When P3221 SiO2(10-10) on R-3c NdAlO3(10-14) is calculated with r2SCAN+rVV10 with HSE06 band edges (remark: 4f levels left out), the valence offset (film less substrate) is -1.59 eV and the conduction offset (film less substrate) is 0.596 eV.
We ran r2SCAN+rVV10 with HSE06 band edges on P4/nmm PrOCl(001) on P4/nmm PrSF(001) (remark: 4f levels left out) and found that its valence offset (film less substrate) is -0.945 eV and its conduction offset (film less substrate) is 2.87 eV.
When Fm-3m TiN(100) on P63mc BeO(10-10) is calculated with r2SCAN+rVV10, the shortest distance across is 2.02 Å and the interface dipole is -0.517 eV.
We ran r2SCAN+rVV10 on hexagonal InN (0001)A with a rhombohedral MoB2 (01-12) overlayer, coincidence cell 2 (remark: this method failed a lab check: work of separation) and found that its work of separation is 3.10 J/m².
When hexagonal AlN (10-10) with a rock-salt NbN (100) overlayer is calculated with r2SCAN+rVV10 (remark: this method failed a lab check: work of separation), the work of separation is 1.75 J/m².
We ran r2SCAN+rVV10 on orthorhombic Sr2Sn (001) with a cubic NaCl (100) overlayer and found that its work of separation is 0.406 J/m², its shortest distance across is 3.09 Å and its interface dipole is -0.719 eV.
When a monoclinic Pd5B2 (100)/hexagonal WSe2 (0001) Schottky contact is calculated with r2SCAN+rVV10 with HSE06 band edges (remark: this method failed a lab check: a barrier's change between two metals on one substrate), the electron barrier is 0.599 eV and the hole barrier is 0.816 eV.
We ran r2SCAN+rVV10 on cubic CdF2 (110) with a pyrochlore-type La2Zr2O7 (110) overlayer and found that its work of separation is 1.27 J/m², its shortest distance across is 2.19 Å and its interface dipole is -0.698 eV.